Computed values

compound; symmetry; theory; electronic permittivity; refractive index; birefringence; reflectance below the gap; electronic polarisability [Å³ per formula unit]
Cd2SnGeP4; I-4; HSE; 9.82; 3.13; 0.029; 0.266; 34.2